First-principles data

| crystal | space group | case | method | remark | result | measured |
|---|---|---|---|---|---|---|
| ZnCdMgAs₂ | P3m1, no. 156 | - | r2SCAN | - | net magnetization 0.00 μB per atom | - |
| BaTiTeO6 | P-31c | - | r2SCAN | - | net magnetization 0.00 μB per atom | - |
| (110) AlGaIn₂Te₄ surface | I4̄2m, no. 121 | - | r2SCAN+rVV10 | - | VBM depth below vacuum 4.42 eV | - |
| Nd₂Te₃O₁₂ | C2/c, no. 15 | - | r2SCAN | - | calculated density 5.98 g/cm3; energy above the convex hull of competing phases 97 meV/atom | - |
| SrCa2O3 | Immm | - | r2SCAN | - | ΔEf -3.11 eV per atom | - |
| ReZr₇B₁₆ | P6/mmm, no. 191 | - | r2SCAN | - | elastic shear modulus 216 GPa; modulus of elasticity 504 GPa | - |
| dilithium cyanamide | I4/mmm, no. 139 | - | r2SCAN | - | bulk modulus K 53 GPa | - |
| ordered Ge₀.₇₅Si₀.₂₅O₂ | C2/m, no. 12 | - | r2SCAN | - | elastic shear modulus 165 GPa; modulus of elasticity 410 GPa | - |
| TcSn₃AlHg₄Ag₇Te₈Se₈ | P1, no. 1 | - | r2SCAN+rVV10 | - | net magnetization 0.00 μB per atom | - |
| Ti₄GaC₃Bi | R3m, no. 160 | - | r2SCAN | - | cell volume per atom 13.8 Å³/atom | - |
| Ti₃MnO₈ | P4̄m2, no. 115 | - | HSE06 | the magnetic order is undecided | net magnetization 0.25 μB per atom | - |
| GaNb₃Si₅ | C2, no. 5 | - | r2SCAN | - | computed VBM–CBM gap 0.00 eV | - |
| PbCd7Cl12F6 | P312 | - | r2SCAN | - | ΔEf -1.66 eV per atom | - |
| CoCaSi₂O₆ pyroxene | - | - | r2SCAN+U | - | net magnetization 0.00 μB per atom | - |
| chalcopyrite BeSiAs₂ | - | - | HSE06 | - | computed VBM–CBM gap 1.65 eV | - |
| LiCa7Te8F48 | I4mm | (100) surface | r2SCAN | - | surface energy 0.15 J/m² | - |
| HgHfB | P3̄m1, no. 164 | - | r2SCAN | - | ΔEf -0.58 eV per atom | - |
| BaNi2P4 | Immm | (211) surface, no spin | r2SCAN | - | E_vac − EF 3.88 eV | - |
| SnMnTe₂ | R3̄m, no. 166 | - | r2SCAN+rVV10 | - | elastic shear modulus 27 GPa; modulus of elasticity 68 GPa | - |
| Ga₂Si₂O₇ | P2₁/c, no. 14 | - | the study of doping limits (r2SCAN, against HSE06's band edges) | - | upper limit of the Fermi level under n-type doping, measured down from the CBM 0.50 eV; p-type Fermi level limit above Ev 1.33 eV | - |
| Mo₂ZnLi₂O₈ | P1, no. 1 | - | r2SCAN+U | - | elastic shear modulus 13 GPa; modulus of elasticity 33 GPa | - |
| Sn₃Co₈Mn₃BaAs₂ | P4/mmm, no. 123 | - | r2SCAN | - | elastic shear modulus 61 GPa; modulus of elasticity 154 GPa | - |
| CrB-type yttrium monosilicide | - | - | r2SCAN+rVV10 | - | cell volume per atom 21.6 Å³/atom | - |
| Ag₂CuNa₂CsSb₂ | C2/m, no. 12 | - | HSE06 | - | computed VBM–CBM gap 0.98 eV | - |
| Al₃MnMgLi₃O₈ | R3̄m, no. 166 | - | r2SCAN+U | - | bulk modulus K 160 GPa | - |
| Mg30SnSe32 | Pm-3m | - | r2SCAN+rVV10 | - | net magnetization 0.00 μB per atom | - |
| ZnAu₂ | P3̄m1, no. 164 | - | r2SCAN | - | calculated density 15.38 g/cm3; energy above the convex hull of competing phases 62 meV/atom; atomization energy per atom 2.89 eV per atom; D(EF) 0.26 per eV per atom | - |
| cupric molybdate | C2/c, no. 15 | - | r2SCAN+U | - | bulk modulus K 5 GPa | CuMoO4 (γ, P-1): bulk modulus = 62 GPa (second-order Birch-Murnaghan fit, B' fixed at 4, high-pressure powder XRD) |
| InMg₂LiF₈ | P2/c, no. 13 | - | r2SCAN | - | ΔEf -3.37 eV per atom | - |
| YTbF₆ | P321, no. 150 | - | r2SCAN | 4f moments left out | net magnetization 0.00 μB per atom | - |
| Al₃AgP₂Te₂ | P4̄m2, no. 115 | - | r2SCAN+rVV10 | - | calculated density 4.21 g/cm3; energy above the convex hull of competing phases 56 meV/atom; atomization energy per atom 3.82 eV per atom | - |
| SrLaAlGeN4 | I-4 | - | HSE06 | - | computed VBM–CBM gap 3.89 eV | - |